Simulation summary

At the DFT (PBEsol) level, MnPt2 [C2/m, monoclinic] shows a density of states within about 0.2 eV of the Fermi energy of 0.759 states/eV per atom and a highest spin moment of any atom of 3.530 μ_B.
At the hybrid DFT (HSE06) level, Pt3AgCu4 [Pmm2] (-3% uniaxial strain along [010]) (remark: doubtful) shows a strain-induced change in total energy of 3.081 meV atom⁻¹.
According to DFT (PBEsol), BeCu2GeS4 [Fmm2, orthorhombic] (remark: doubtful: it relaxed to a cell whose proportions differ from the given one's by over 8%) has a median of the energy distribution of optical transitions of 4.681 eV and an energy per atom referenced to the I-4 atomic arrangement of 26.57 meV atom⁻¹.
According to r²SCAN+D3(BJ), 6R-TaS2 has an E_form of -1.26 eV atom⁻¹. In the lab, TaS2 (phase not stated) shows a formation enthalpy of -354 kJ/mol (298.15 K).